First-principles data

crystal	symmetry	system	functional	remark	principal ⁶⁹Ga hyperfine value (smallest in size) [MHz]	principal ⁶⁹Ga hyperfine value (middle in size) [MHz]	principal ⁶⁹Ga hyperfine value (largest in size) [MHz]
beta-Ga2O3	C2/m	Ir on Ga's site, charge +2, spin 1, on the Ga site with 6 O at a mean 2.00 Å, about Cs symmetry, nucleus: Ga with 4 O at 1.82 to 1.90 Å, 3.41 Å from the atom with the most spin, mean of 2 alike	HSE06	the isotropic part lacks core polarization	-6.10	-8.44	-8.84